According to r2SCAN, BaRa₃Pd₂O₆ (C2, No. 5) has an average distance between Ra and its 7 nearest neighbours of 2.841 Å and an average distance between Ba and its 7 nearest neighbours of 2.794 Å.